{"formula": "hexagonal La2O3", "case": "Si_La-Vac_La pair, charge -1, spin 1/2, about C1 symmetry, nucleus: La with 7 O at 2.26 to 2.93 Å, 2.51 Å from the atom with the most spin", "xc": "HSE06", "remark": "this charge is never the stable one; the isotropic part lacks core polarization", "isotropic ¹³⁹La hyperfine coupling a [MHz]": -15.9, "axial ¹³⁹La hyperfine coupling b (A∥ = a + 2b) [MHz]": 2.18}